Simulation summary

AgI₈Br (space group C2, no. 5) by hybrid DFT (HSE06) -> calculated band gap 1.60 eV
Dy₃PtAl₃Si₂ (space group P6̄2m, no. 189) by DFT-PBE (remark: 4f levels left out) -> calculated band gap 0.00 eV